First-principles data

La3Co3Au (P21/m) by r²SCAN => total DOS at the Fermi energy 0.86 per eV per atom, unrenormalised electronic heat capacity coefficient 14.14 mJ/(mol K²), DOS at E_F with SOC 0.87 per eV per atom
orthorhombic UCoCsS3 (Cmcm, No. 63) by r²SCAN+rVV10 => total DOS at the Fermi energy 0.26 per eV per atom, unrenormalised electronic heat capacity coefficient 3.72 mJ/(mol K²)
Y4IrTe3 (Cmmm) by r²SCAN+rVV10 => total DOS at the Fermi energy 0.38 per eV per atom, unrenormalised electronic heat capacity coefficient 7.12 mJ/(mol K²)
SrIrGe (P4/nmm) by r²SCAN+rVV10 => total DOS at the Fermi energy 0.40 per eV per atom, unrenormalised electronic heat capacity coefficient 2.82 mJ/(mol K²)
tetragonal AgSrBa2 (P4mm, No. 99) by r²SCAN => total DOS at the Fermi energy 0.56 per eV per atom, unrenormalised electronic heat capacity coefficient 5.28 mJ/(mol K²)
hexagonal VTe2 (P63/mmc, No. 194) by r²SCAN+rVV10 => total DOS at the Fermi energy 0.42 per eV per atom, unrenormalised electronic heat capacity coefficient 2.97 mJ/(mol K²)
monoclinic Ba4PN (P2/m, No. 10) by r²SCAN+rVV10 => total DOS at the Fermi energy 0.30 per eV per atom, unrenormalised electronic heat capacity coefficient 4.26 mJ/(mol K²)
monoclinic LaCaC (C2/m, No. 12) by r²SCAN => total DOS at the Fermi energy 0.64 per eV per atom, unrenormalised electronic heat capacity coefficient 4.53 mJ/(mol K²)